First-principles data

## freestanding (011)-oriented Hf₀.₅Zr₀.₅O₂ thin film 8 cation layers thick, cut from the ferroelectric orthorhombic Pca2_1 phase, polar axis c, Hf and Zr in alternate planes, with 1 × (O replaced by NH) on each face per 37 Å² cell, faces named by its polarization as cut
r2SCAN+rVV10 results
remark: not checked against measurements; the film left that phase as it relaxed, and what it became depends on the search
excess energy normalised to surface area, averaged over both sides, taking the crystal and free NH₃ and H₂O at 0 K as zero: 2.192 J m⁻²
total energy referenced to the monoclinic (P21/c) bulk crystal and isolated NH₃ and H₂O at T = 0 K: 679.7 meV per cation

## gas-phase reaction e + C₂F₅CH₂OH → CF₃CFCH₂OH⁺ + F + 2e with rearrangement of the fragment ion, parent molecule: 2,2,3,3,3-pentafluoro-1-propanol
PBE0-D3(BJ)//ωB97X-D3(BJ) results
0 K thermochemical limit for the reaction: 13.20 eV

## clean Mo(110) surface, MoO2Cl2 adsorbed on a full inhibitor layer of butanoic acid (bound by nPrCOOH → C4H7O* + O* + ½ H2; 3.9 per nm²), less one molecule per cell,, 1.54 nm² cell, gas at 10 Pa
transition-state theory on optB88-vdW//r2SCAN+rVV10 results
remark: not checked against measurements; with estimated vibrations
log10 of the equilibrium fractional coverage by the intact molecule at 400 °C, ignoring reactions: 0.0

## amorphous mixed oxide of indium, gallium and zinc in the atomic proportions 2:3:1, Zn atom (bonded to 5 O; to 4 O without the defect; 3.56 Å from the defect) at interstitial H (charge -1; as a hydroxyl; nearest metals Ga at 2.4 Å, In at 2.6 Å, Ga at 2.6 Å, In at 3.0 Å and Zn at 3.1 Å)
HSE06 on r2SCAN geometries results
remark: such values missed their lab check; a learned potential made the glass; metals trap two of the electrons, and in HSE06 such forms are almost never as stable as charge +1
⁶⁷Zn quadrupole coupling C_Q (eQV_zz/h): 14.7 MHz

## free pair of neutral vanadium and iron atoms, lowest electronic state found, head-on collision, by centre-of-mass energy
scalar-relativistic CCSD(T) results
remark: not checked against measurements; less sure, as one determinant describes the pair poorly
r_min(E = 1 eV): 1.452 angstrom
r_min(E = 3 eV): 1.376 angstrom
r_min(E = 10 eV): 1.241 angstrom

## Ir (fcc) sigma-9 (221)[11̄0] symmetric tilt boundary containing Cu, one solute atom per 0.89 nm²
RPBE results
remark: the same calculation in r2SCAN missed its lab check
E_seg at the most favorable segregation site, relative to a substitutional site in bulk Ir (negative if bound): -0.21 eV

## amorphous SiO2 with one OH group to six Si (modelled as Si36O75H6), reaction Si-OH + HCl → Si-Cl + H2O of one molecule with one Si-OH bond, at one 1.62 Å bond picked for a low product, with the attacked Si bonded to 4 O, and the leaving O to 1 H and 1 Si at an angle of 124° to the bond, before the molecule comes
r2SCAN+rVV10 results
remark: the glass is a bond-switching model
Bader atomic charge Q of the attacked silicon centre: 3.26 e
Bader charge q(O) of the leaving atom: -1.48 e

## wet-etch step in which aqueous HF cleaves the Ge-H bond of SiGe (modeled as the cluster Ge(SiH₃)₃-H), 3 further explicit waters, etchant at 1 mol/L, direct path with no adduct
LC-ωPBE-D3(BJ)/SMD//B3LYP-D4 results
remark: this method missed its lab check
free energy of the pre-reaction complex with respect to the isolated reactants at 25 °C: 31.7 kJ/mol
Gibbs free energy of activation for Ge–F bond formation, Ge–H bond cleavage and H transfer at 25 °C relative to the separated reactants: 151.3 kJ/mol
G_rel of the product complex (25 °C, reference: infinitely separated reactants): 33.5 kJ/mol

## a-HfO₂ with a surface OH coverage of 6.7 per nm², reaction O-H* + Hf(OtBu)4 → O-Hf(OtBu)3* + tBuOH (Hf(OtBu)4 = tetrakis(tert-butoxo)hafnium) at a full inhibitor layer of butanethiol (bound by BuSH + OH* → C4H9S* + H2O; 3.3 per nm²), 1.19 nm² cell, gas at 10 Pa
transition-state theory on optB88-vdW//r2SCAN+rVV10 results
remark: not checked against measurements; a surface atom is drawn up, over an unknown barrier; an unconfirmed saddle; crowded by its periodic images; one patch of a glass that a learned potential made; with estimated vibrations
k_B T² d ln k/dT for the reaction from the adsorbed state at 250 °C: 1.59 eV
log10(k/s⁻¹) from the adsorbed state at 250 °C: -5.7

## free pair of neutral molybdenum and silver atoms, lowest electronic state found, relative to the separate atoms
scalar-relativistic ωB97M-V results
remark: not checked against measurements
interaction potential at an internuclear distance of 0.3 Å: 11541.8 eV
interaction potential at an internuclear distance of 0.35 Å: 7939.3 eV
interaction potential at an internuclear distance of 0.4 Å: 5468.6 eV
interaction potential at an internuclear distance of 0.45 Å: 3877.1 eV
interaction potential at an internuclear distance of 0.5 Å: 2845.4 eV
interaction potential at an internuclear distance of 0.6 Å: 1631.5 eV

## WC (space group P6̄m2, No. 187), freestanding NW (wire axis ∥ [0001], D = 1.06 nm), 24 atoms per repeat, as W12C12, 300 K, current along the wire
PBEsol + non-self-consistent spin-orbit coupling on rescaled r2SCAN geometries results
remark: not checked against measurements; functionals differ widely on its moments
ballistic conductance: 9.85 G₀
area-normalized ballistic conductance: 0.872 ×10¹⁵ S/m²
ballistic conductance per unit area relative to bulk: 3.65
σ/σ_bulk in the constant relaxation time approximation with τ = τ_bulk: 2.54

## diamond cubic Si (space group Fd-3m), Ge on Si's site next to N on Si's site, charge 0, spin 1/2, about C3v symmetry, nucleus: Si with 4 Si at 2.35 Å, 3.77 Å from the atom with the most spin, mean of 3 alike
HSE06 hybrid DFT results
remark: sensitive to the k-mesh; the isotropic part lacks core polarization
²⁹Si principal hyperfine coupling constant (smallest in magnitude): -25.8 MHz
middle principal silicon-29 HFC value by magnitude: -27.2 MHz
silicon-29 hyperfine interaction along the principal axis of strongest coupling: -37.8 MHz

## α-quartz SiO₂ (space group P3₂21, No. 154), Pt substitutional on Si (Pt_Si), net spin 2 μB at charge 0 and 1 μB at charge -1
HISS results
remark: such values missed their lab check
reorganisation energy λ for q = 0, starting at the q = -1 equilibrium geometry: 1.06 eV
Huang–Rhys factor S for relaxation in charge state 0 from the geometry of charge state -1: 39
effective phonon energy ħΩ in charge state 0, along the 0/-1 configuration coordinate: 20 meV
reorganisation energy λ for q = -1, starting at the q = 0 equilibrium geometry: 1.10 eV
Huang–Rhys factor S for relaxation in charge state -1 from the geometry of charge state 0: 35
effective phonon energy ħΩ in charge state -1, along the 0/-1 configuration coordinate: 23 meV

## NiAl (space group Pm-3m), Co on Ni's site at the antiphase boundary on (112), with a shift of 1/2[11-1]
PBEsol on r2SCAN geometries results
remark: not checked against measurements; this method finds another magnetic state
segregation energy at the site closest to the fault plane (negative = bound): 0.233 eV
minimum segregation energy among sites near the fault, negative if attractive: -0.031 eV

## tetragonal polymorph of HfO₂ (P42/nmc) with cerium replacing 6.25% of the host cations, clamped to the polar phase's (111) plane at +1% biaxial strain, in its own lowest orientation, one quasi-random Hf30Ce2O64 cell
r2SCAN+rVV10 results
remark: the tetragonal cell is distorted, and is tetragonal only on average; the atoms moved further after the cell was relaxed, which leaves some stress
CN_eff(Ce): 7.4
d_mean(Ce), bond length: 2.295 angstrom
CN_eff(Hf): 6.4
d_mean(Hf), bond length: 2.126 angstrom
CN_eff(O): 3.2
d_mean(O), bond length: 2.136 angstrom

## SiCl2 adsorbed on hydroxylated α-Al2O3(0001), with 15.3 bridging OH per nm², coverage 0.73 per nm², intact
rev-vdW-DF2//r2SCAN+rVV10 results
remark: not checked against measurements
adsorption energy, negative when adsorption is favourable: -1.48 eV

## gas-phase reaction Zn(C2H5)(acac) → Zn(C2H5)(CH3) + CH3C(O)CHCO, acac: acetylacetonate
r2SCAN-D4//PBE0-D3(BJ) results
remark: the same calculation in ωB97M-V missed its lab check on main-group barriers; the saddle lies below the separated products; a bond opens before this saddle, over an unknown barrier
activation enthalpy at 298 K (one step): 222.4 kJ/mol

## Al₃Ta (space group I4/mmm, No. 139), (103) face, outer planes as cut: Al/Ta/Al/Al at depths of 0.0/0.6/1.1/1.7 Å, axes: 3.8 × 3.8 × 8.6 Å
RPBE//rev-vdW-DF2 results
remark: not checked against measurements
specific surface energy (at mid-range chemical potentials): 2.41 J m⁻²

## electron-attachment-induced cleavage of vapor-phase CoCl₂(OH₂) into neutral CoCl(OH₂) and the atomic chlorine anion
r2SCAN-D4//ωB97X-D3(BJ) results
remark: not checked against measurements
0 K thermochemical limit for the reaction: 0.21 eV

## beta-Si3N4 (space group P63/m), P on Si's site next to a vacancy of N, charge +1, spin 1/2, on the N site with 3 Si at a mean 1.74 Å, about C1 symmetry, nucleus: P with 3 N at 1.68 Å, part of the defect and with the most spin
PBEsol on HSE06 geometries results
remark: this charge is never the stable one; the isotropic part lacks core polarization; in a test radical the isotropic part was over 25% off the all-electron value
isotropic hfcc a(³¹P): 1516 MHz
³¹P dipolar HFC A_dip (A∥ = A_iso + 2A_dip): 96.3 MHz

## reaction of TiF₂* with H* to form TiF* and HF* on Si-terminated C49-TiSi₂(021) (cell with a < c < b)
rev-vdW-DF2 results
remark: the saddle is only one stage's, and another may be higher; DFT didn't follow the whole path
transition-state Ti–F bond length for the bond being broken: 2.25 angstrom
forming F-H bond distance at the TS: 1.13 angstrom
magnitude of the TS imaginary frequency with the slab atoms held fixed: 508 cm^-1
total net Bader charge of the adsorbed species in the TS geometry: 0.49 e
zero-point energy contribution to the forward activation barrier: -0.09 eV

## free pair of neutral nickel and arsenic atoms, lowest electronic state found, relative to the separate atoms
scalar-relativistic MP2 results
remark: not checked against measurements
interaction potential at an internuclear distance of 2 Å: -1.986 eV

## gas-phase conversion of CuCl to Cu(HCOO) via protonolysis by HCOOH with release of HCl
collision-limit rate theory on ωB97M-V//ωB97X-D3(BJ) results
remark: this method missed its lab check on rates; no saddle was found, and the real rate may be far lower; the pair may be trapped as a complex
log10 P_rxn per collision (upper limit, 100 °C, high-P limit): -6.4
log10 P_rxn per collision (upper limit, 200 °C, high-P limit): -5.2
log10 P_rxn per collision (upper limit, 300 °C, high-P limit): -4.3
log10 P_rxn per collision (upper limit, 400 °C, high-P limit): -3.7

## amorphous In-Ga-O with In:Ga = 3:1, In atom (bonded to 5 O; 2.98 Å from the defect) at an O vacancy holding one H (charge -1; as H on metal; the missing O was bonded to 3 In and 1 Ga; nearest metals Ga at 1.3 Å, In at 1.7 Å, In at 2.6 Å, In at 2.6 Å and In at 3.7 Å)
LAK on r2SCAN geometries results
remark: such values missed their lab check, which had only other elements; a learned potential made the glass; metals trap two of the electrons, and in HSE06 such forms are almost never as stable as charge +1
nuclear quadrupole interaction constant C_Q(¹¹⁵In): 371 MHz

## free pair of neutral sulfur and mercury atoms, lowest electronic state found, spin-unrestricted
scalar-relativistic r2SCAN results
⟨S²⟩(R = 0.7 Å): 0.32
⟨S²⟩(R = 0.8 Å): 0.00
⟨S²⟩(R = 0.9 Å): 0.00
⟨S²⟩(R = 1 Å): 0.00
⟨S²⟩(R = 1.1 Å): 0.00
⟨S²⟩(R = 1.2 Å): 0.00

## adsorbate-free TiN(100) paired with non-crystalline SiO₂ bearing 4.1 OH per square nanometre, initial uptake of HfCl4 after the inhibitor 3-hexyne (100 Pa; a layer with a one-molecule gap in each cell wherever it stays), precursor at 10 Pa
transition-state theory on optB88-vdW//r2SCAN+rVV10 (no better than guessing on published processes) results
remark: r2SCAN+rVV10 missed its lab check on sticking probabilities; first steps on ideal surfaces, not a film's selectivity; one patch of a glass that a learned potential made; the limits are for a further step that takes 1 s or no time; the slab has a lower form; this approach missed its lab check on selectivity; uptake on TiN(100) may be too high
lower bound on log₁₀(r_TiN(100)/r_SiO₂) at 250 °C: -8.3
lower bound on log₁₀(r_TiN(100)/r_SiO₂) at 350 °C: -9.6
upper bound on log10(r_TiN(100)/r_SiO₂) at 250 °C: 0.0
upper bound on log10(r_TiN(100)/r_SiO₂) at 350 °C: 0.1

## w-InN, C substitutional on N (C_N)
DD-RSH-CAM results
remark: a further charge may be stable; this method missed its lab check
only stable charge state q: 0.00 e

## the reaction SiN* → N* + Si* on Al/Sc-terminated Al3Sc(111)
rev-vdW-DF2 results
remark: this method missed its lab check
activation energy from the adsorbed reactant: 0.86 eV

## 4H-SiC (space group P6₃mc, No. 186), B interstitial (Bᵢ)
r2SCAN with HSE06 band edges results
remark: a lower state may be missing; an unsure finite-size correction; the host's gap may be too narrow
ε(+2/+3) − E_v: 1.00 eV
E_c − ε(+2/+3): 2.14 eV

## TaSi₂ (space group P6₄22, No. 181), (112̄1) face, outer planes as cut: Si/TaSi/TaSi2/TaSi at depths of 0.0/0.1/0.4/0.8 Å
r2SCAN+rVV10//rev-vdW-DF2 results
remark: not checked against measurements
E_vac − E_F: 4.46 eV
experimental value: TaSi2 (P6222): work function 4.71 eV (298 K)

## amorphous mixed oxide of indium, gallium and zinc in the atomic proportions 1:3:2, 12 In atoms, defect-free, quenched sample 7
r2SCAN meta-GGA results
remark: not checked against measurements; a learned potential made the glass
initial-state In 1s XPS shift (std. dev. over atoms): 0.33 eV
minimum initial-state In 1s binding energy shift relative to the mean: -0.49 eV
largest upward shift of the In 1s core-level binding energy from its site-averaged value (initial-state model): 0.54 eV

## LuNiC₂ (space group Amm2, No. 38), r2SCAN structure, axes a < b < c
r2SCAN + SOC + Boltzmann transport with a constant relaxation time results
remark: the same calculation in r2SCAN missed its lab check on Hall coefficients for a constant mean free path; the lattice has imaginary phonons at 295 K in one or more functionals; a component's sign depends on the scattering that is assumed; so anisotropic that a polycrystal's value can lie far from the mean
ordinary Hall coefficient R_0 at 295 K in a weak field parallel to a (negative for electron-like carriers): 36.4 ×10⁻¹⁰ m³/C
weak-field ordinary Hall coefficient at 295 K with the magnetic field along the b axis: 0.178 ×10⁻¹⁰ m³/C
low-field ordinary R_H (295 K, H ∥ c): 1.12 ×10⁻¹⁰ m³/C
ordinary Hall coefficient R_0 in the weak-field limit at 295 K, averaged over directions (negative for electron-like carriers): 12.6 ×10⁻¹⁰ m³/C